compound & method & remark & G$_{ads}$ (harmonic), 10 Pa, 200 °C [eV] & G$_{ads}$ (harmonic), 10 Pa, 300 °C [eV] & G$_{ads}$ (harmonic), 10 Pa, 400 °C [eV] \\
\hline
(CH$_3$)$_3$CNH$_2$* on the Si-terminated hexagonal MoSi$_2$(10$\bar{1}$1) surface & r²SCAN+rVV10//rev-vdW-DF2 & the same calculation in rev-vdW-DF2 missed its lab check on binding energies & 0.00 & 0.27 & 0.54 \\
c-C(CH$_2$CH$_3$)CH$_2$CH$_2$CHCHCH/Mo(321) & RPBE//rev-vdW-DF2 & the same calculation in rev-vdW-DF2 missed its lab check on binding energies & 0.22 & 0.52 & 0.82 \\